Computed values

With PBEsol (partly with r2SCAN force constants) + T-matrix and Boltzmann transport, we obtain for Ta on Ga's site in zinc-blende GaSb (F-43m) (neutral, 2 unpaired electrons, 1e20 defects/cm³) (remark: the same calculation in r2SCAN missed its lab check; leaves out scattering by the defect's spin or reorientation; the host's gap nearly or wholly closes in this functional; sensitive to a small gap between the defect's levels) a lattice thermal conductivity suppression (1 − κ_L/κ_L,0) at 300 K of 53 % and an additional thermal resistivity at 300 K of 37 m K/kW.

Calculations on a Mg-for-C substitution in 3C-SiC (neutral, Mg relaxed off the site, like an interstitial beside a vacancy, 1e20 defects/cm³) with PBEsol (partly with r2SCAN force constants) + T-matrix and Boltzmann transport (remark: the same calculation in r2SCAN missed its lab check; may not be converged in the phonon mesh; from a small supercell, whose images affect the defect strongly) yield a lattice thermal conductivity suppression (1 − κ_L/κ_L,0) at 300 K of 69 % and an additional thermal resistivity at 300 K of 4.7 m K/kW.

With HSE06 (partly with r2SCAN force constants) + T-matrix and Boltzmann transport, we obtain for a C-for-O substitution in rutile SnO₂ (charge -1, 1 unpaired electron, no free-carrier scattering, 1e20 defects/cm³, averaged over directions) (remark: the same calculation in r2SCAN missed its lab check on dopants that give free carriers; the defect's scattering is probably a little low; leaves out scattering by the defect's spin or reorientation) a lattice thermal conductivity suppression (1 − κ_L/κ_L,0) at 300 K of 9.2 % and an additional thermal resistivity at 300 K of 2.1 m K/kW.

With r2SCAN + T-matrix and Boltzmann transport, we obtain for a Cl-for-P substitution in InP (neutral, Cl relaxed off the site, like an interstitial beside a vacancy, 1e20 defects/cm³) (remark: this method missed its lab check; rough, as an atom is too loosely held to be harmonic) a lattice thermal conductivity suppression (1 − κ_L/κ_L,0) at 300 K of 79 % and an additional thermal resistivity at 300 K of 58 m K/kW.

With r2SCAN + T-matrix and Boltzmann transport, we obtain for a Pt-for-Ga substitution in GaN (charge -1, 2 unpaired electrons, no free-carrier scattering, 1e20 defects/cm³, averaged over directions) (remark: this method missed its lab check on dopants that give free carriers; the defect's scattering is probably a little low; leaves out scattering by the defect's spin or reorientation) a lattice thermal conductivity suppression (1 − κ_L/κ_L,0) at 300 K of 73 % and an additional thermal resistivity at 300 K of 11 m K/kW.